First-principles data

Formula  Symmetry  Functional  Elastic Debye temperature θD [K]
ZrTiNi2Ge2  R3m  PBEsol  463.4
TaAg3Pt  Cm  r2SCAN  260.4
Cu2B2S2TeSe  C2  HSE06  400.5
intermetallic PtNi4CuAl4  Amm2  PBEsol  399.4
Sn3Bi6Sb2As  C2/m  MACE-MPA-0 (machine-learned potential)  151.8
silver thallium indium sulfide (Ag2TlInS4)  I-4  WC  181.6
K4RbCsO2Cl2  P4/m  PBEsol  220.9
Mg2SeS  P-4m2  PBEsol  284.3
SnAgFrCl4F2  C2  r2SCAN  109.2
Ru6Pt  C2/m  PBEsol  531.0
Sc5AsTe5  C2/m  PBEsol  296.8
manganese iridium silicide (MnIrSi2)  C2/m  HSE06  417.3
PbGe3STe3  Cm  PET-OMat-S (machine-learned potential)  152.5
manganese iron germanide (Mn6Fe5Ge)  Cmmm  PET-OMat-S (machine-learned potential)  440.7
Al2SiGeO6  P31m  HSE06  714.9
Sn2CdPbSeS3  Cm  PET-MAD-S 1.6 (machine-learned potential)  209.8
calcium tin oxide (CaSn4O9)  C2  MACE-MPA-0 (machine-learned potential)  290.0
intermetallic FeW3  Fm-3m  PBEsol  356.6
intermetallic Ca8Mg2Rh  C2/m  PBEsol  229.3
tantalum molybdenum silicide (Ta3MoSi2)  Fmm2  PBEsol  402.2
barium lutetium oxide (Ba3Lu2O6)  I4/mmm  PBEsol  302.5
intermetallic Sr2Ni3  Cmce  PBEsol  269.1
InAgMgCaSe4  I-4  HSE06  173.2
Ga2InP2Sb  Imm2  PBEsol  298.4
copper silver zinc oxide (Cu5AgZnO8)  Immm  MACE-MPA-0 (machine-learned potential)  317.8
Ga2In3PSb4  R3m  PBEsol  215.6
Ag3TeSeS2F  Cm  SevenNet-0 (machine-learned potential)  107.8
gallium tin arsenide (GaSn2As)  I-42d  SevenNet-l3i5 (machine-learned potential)  123.7
intermetallic Hf6CoPd2  Amm2  PBEsol  198.3
niobium nickel silicide (Nb2NiSi2)  C2/m  HSE06  603.3
niobium tungsten cobalt germanide (NbW3Co4Ge4)  Pm  SevenNet-0 (machine-learned potential)  244.4
hafnium tin zinc nitride (HfSnZnN)  Cmcm  r2SCAN  189.3